First-principles data

formula & space group & theory & remark & result \\
\hline
Cr5S8 & C2/m & r²SCAN+rVV10 & the magnetic order is undecided & largest atomic moment 2.59 μB; magnetisation 0.42 T; size of the spin polarisation at Fermi level 97 %; lead of parallel spins over the best other order -8 meV per magnetic atom \\
tetragonal Pr-Y-Zn compound PrY$_{3}$Zn$_{2}$ & P4/mmm, no. 123 & DFT-r2SCAN & 4f moments left out & largest atomic moment 0.12 μB; magnetisation 0.00 T; size of the spin polarisation at Fermi level 0.00 %; lead of parallel spins over the best other order -18 meV per magnetic atom \\
tetragonal Fe-Ag compound FeAg & P4/mmm, no. 123 & DFT-r2SCAN & - & largest atomic moment 3.17 μB; magnetisation 1.19 T; size of the spin polarisation at Fermi level 52 %; lead of parallel spins over the best other order 47 meV per magnetic atom \\
trigonal LiMnFeF$_{6}$ (lithium manganese iron fluoride) & P321, no. 150 & r²SCAN+U & - & largest atomic moment 4.21 μB; magnetisation 0.00 T; lead of parallel spins over the best other order -54 meV per magnetic atom \\
monoclinic CaLaCoNbO$_{6}$ & Pc, no. 7 & DFT-r2SCAN & - & largest atomic moment 2.56 μB; magnetisation 0.00 T; lead of parallel spins over the best other order -10 meV per magnetic atom \\
hexagonal Ce-Au-In compound CeAuIn & P$\bar{6}$2m, no. 189 & DFT-r2SCAN & the magnetic order is undecided & largest atomic moment 1.04 μB; magnetisation 0.18 T; size of the spin polarisation at Fermi level 11 % \\
monoclinic CaMn$_{4}$O$_{8}$ (calcium manganese oxide) & P2$_{1}$/c, no. 14 & DFT-HSE06 & - & largest atomic moment 3.25 μB; magnetisation 0.00 T; lead of parallel spins over the best other order -23 meV per magnetic atom \\
CrTiO3(OH) & Pmc21 & r²SCAN+U & - & largest atomic moment 2.39 μB; magnetisation 0.00 T; lead of parallel spins over the best other order -6 meV per magnetic atom \\
cubic MgFeCr$_{4}$O$_{8}$ (magnesium iron chromium oxide) & F$\bar{4}$3m, no. 216 & r²SCAN+U & the magnetic order is undecided & largest atomic moment 3.31 μB; magnetisation 0.16 T \\
orthorhombic V-Cu compound V$_{2}$Cu & Immm, no. 71 & DFT-r2SCAN & - & largest atomic moment 1.11 μB; magnetisation 0.00 T; size of the spin polarisation at Fermi level 0.00 % \\
MnNiSb2 & P-3m1 & DFT-r2SCAN & - & largest atomic moment 3.85 μB; magnetisation 0.00 T; size of the spin polarisation at Fermi level 0.00 %; lead of parallel spins over the best other order -39 meV per magnetic atom \\
rhombohedral ZnFe(CO$_{3}$)$_{2}$ & R$\bar{3}$, no. 148 & r²SCAN+U & - & largest atomic moment 3.51 μB; magnetisation 0.00 T; lead of parallel spins over the best other order -1 meV per magnetic atom \\